First-principles data

gaseous Ge(OH), name: hydroxogermanium by binary-encounter-Bethe (BEB) theory on G0W0 levels//ωB97X-D3(BJ) (remark: not checked against measurements) => electron energy at the peak of the ionization cross section 64 eV